Computed values

[DFT-r2SCAN] orthorhombic SnSi11 in C222, +1.5% biaxial strain in the (001) plane (remark: doubtful): strain-induced change in total energy = 4.709 meV/atom
[PET-OMat-S+D3(BJ) (machine-learned potential)] CdCl2 in R-3m, -2% uniaxial strain along [11-20]: strain-induced change in total energy = 1.405 meV/atom, uniaxial tensile stress (negative in compression) = -0.945 GPa
[DFT-PBE] TiN in P63/mmc: ρ = 5.176 g/cm³, mean nearest-neighbour distance = 2.151 angstrom, lattice parameter a = 2.974 angstrom, c = 5.182 angstrom, average distance from the Ti site to its 6 nearest neighbors = 2.151 angstrom [experiment: TiN (cubic (fcc), Fm-3m): density 5.4 g/cm³]
[DFT-PBEsol] triclinic Nb4AsP3 in P1 (remark: doubtful: it includes the strain energy of another functional's geometry): E_form = -0.98 eV per atom
[PET-OMat-S (machine-learned potential)] orthorhombic TiZr2HfN4 in Pmm2: E_form = -1.72 eV per atom
[PET-OMat-S (machine-learned potential)] HfZrSiGeO8 in I-4m2, -1.5% uniaxial strain along [110]: strain-induced change in total energy = 1.129 meV/atom, uniaxial tensile stress (negative in compression) = -2.097 GPa
[SevenNet-l3i5 (machine-learned potential)] tetragonal Ag2AuAsO4 in I-42m (remark: without LO-TO splitting): highest optical phonon frequency at Γ = 692 cm-1
[PET-OMat-S (machine-learned potential)] tetragonal ZrHfSi2O8 in I-4m2, +1% biaxial strain in the (110) plane: strain-induced change in total energy = 2.163 meV/atom, mean in-plane stress σ∥ (positive = tensile) = 3.108 GPa
[DFT-PBEsol] cubic GeSiO4 in F-43m (remark: doubtful: it includes the strain energy of another functional's geometry): E_form = -2.10 eV per atom
[DFT-PBE] rhombohedral AlLu2ScO6 in R3: E_form = -3.41 eV per atom
[WC] tetragonal AlInPSb in P-4m2: K0 = 60 GPa
[DFT (LDA)] rhombohedral TiZrMn2O6 in R3 (remark: doubtful): average electron effective mass = 2.19 m0